Computed values

| crystal | symmetry | system | functional | calculated band gap [eV] | expt. |
|---|---|---|---|---|---|
| HfO2 | P42/nmc | +2% axial strain in the [001] direction | DFT-LDA | 4.48 | unstrained HfO2 (phase not stated): band gap 5.65 eV (300 K) |
| AlLiBr4 | Cmmm | - | PBE+D3(BJ) | 2.39 | - |
| CuAu-I-type GaSb0.5As0.5 | - | - | r²SCAN | 0.26 | GaSb0.5As0.5 (alloy, F-43m): band gap 0.81 eV |
| CoKF3 | P4/mmm | -0.8% axial strain in the [110] direction | GGA-PBEsol | 0.00 | - |